DFT results

* ScAg2In4 in P4/mmm, zinc incorporated on the indium sublattice, substituted fraction x = 1/16: hybrid DFT (HSE06) density of states within about 0.4 eV of the Fermi energy 0.319 states/eV per atom
* Ti5IrGa2 in I4/mmm, neutral missing gallium atom, supercell of 32 atoms: r²SCAN+SOC density of states within about 0.4 eV of the Fermi energy 0.825 states/eV per atom
* Sc2RuZn4 in P4/nmm, cadmium incorporated on the zinc sublattice, substituted fraction x = 1/16: hybrid DFT (HSE06) density of states within about 0.4 eV of the Fermi energy 0.162 states/eV per atom
* V6MnCo in P4/mmm, neutral missing cobalt atom, supercell of 32 atoms: hybrid DFT (HSE06) density of states within about 0.4 eV of the Fermi energy 0.810 states/eV per atom